Computed values

formula  case  theory  remark  thermodynamically stable charge state q at E<sub>F</sub> = E<sub>v</sub> of bixbyite In<sub>2</sub>O<sub>3</sub> [e]  most stable charge state for E<sub>F</sub> at the bixbyite In<sub>2</sub>O<sub>3</sub> CBM [e]
O vacancy near the interface of amorphous Al<sub>2</sub>O<sub>3</sub> on bixbyite In<sub>2</sub>O<sub>3</sub>(001)  0.0 Å into the bixbyite In2O3 from interface 1, at a site bonded to 1 Al + 2 In  HSE06  one site in one model; shallow levels aren't counted  2  0.00